Computed values

Within DFT-r2SCAN, an Os substitutional on C (OsC) in HfC (#225) is found to have a partial charge on osmium from Bader analysis of -1.58 e, an Os site moment, m(Os) of 0 Bohr magnetons, a defect relaxation volume of 17.1 Å^3, a minimum Os-Hf distance of 2.42 Å and a minimum Os-C distance of 2.93 Å.